Simulation summary

r2SCAN+U, with Tb³⁺ and U = 5 eV predicts that perovskite TbRhO3 (U: 5, valence: 3) has a highest filled 4f level in r2SCAN+U of -1.9 eV and a r2SCAN+U energy of the lowest unoccupied 4f state of 4.3 eV.